Calculated properties

1. tetragonal Fe2Sr2OSe2F2(100) surface in I4/mmm, No. 139, 6.0 Å thick: DFT-PBEsol N(E) within ~0.2 eV of E_F 0.480 states/eV per atom, spin polarisation near the Fermi level -57.81 %, largest local magnetic moment (spin contribution) 3.052 μB
2. YPtP in P-6m2, (11-20) surface, 6.1 Å film: DFT-r2SCAN N(E) within ~0.2 eV of E_F 0.355 states/eV per atom
3. orthorhombic Ni3Y2(110) surface in Cmce, No. 64, 6.6 Å thick: DFT-HSE06 N(E) within ~0.2 eV of E_F 0.477 states/eV per atom
4. 1T-tantalum carbosulfide in P-3m1, No. 164: HSE12 N(E) within ~0.2 eV of E_F 0.214 states/eV per atom
5. Zr5In in Cmmm, (100) surface, 6.6 Å film: DFT-r2SCAN N(E) within ~0.2 eV of E_F 1.287 states/eV per atom
6. hexagonal AlAuCa(10-10) surface in P-62m, No. 189, 6.2 Å thick: DFT-r2SCAN (remark: doubtful) N(E) within ~0.2 eV of E_F 0.461 states/eV per atom
7. tetragonal Zn5Cu4Ag(110) surface in P4/mmm, No. 123, 6.0 Å thick: DFT-r2SCAN N(E) within ~0.2 eV of E_F 0.343 states/eV per atom
8. orthorhombic GaFeGe(010) surface in Fddd, No. 70, 4.3 Å thick: HSE12s N(E) within ~0.2 eV of E_F 0.333 states/eV per atom, spin polarisation near the Fermi level -16.36 %, largest local magnetic moment (spin contribution) 3.169 μB
9. tetragonal CuZr2Hf in P4/mmm, No. 123: DFT-PBEsol N(E) within ~0.2 eV of E_F 0.794 states/eV per atom, average v_F 2.915 10⁵ m/s, VRH shear modulus G 49.02 GPa, Hill-averaged Young's modulus 128.9 GPa, C11 186.7 GPa, C12 63.81 GPa
10. hexagonal BiCuSr(11-20) surface in P-6m2, No. 187, 18.2 Å thick: DFT-r2SCAN N(E) within ~0.2 eV of E_F 0.160 states/eV per atom
11. Pt5In in Cmmm, (010) surface, 11.9 Å film: DFT-PBEsol N(E) within ~0.2 eV of E_F 0.980 states/eV per atom
12. tetragonal AgNiTi(110) surface in I4mm, No. 107, 6.7 Å thick: DFT (LDA) N(E) within ~0.2 eV of E_F 0.783 states/eV per atom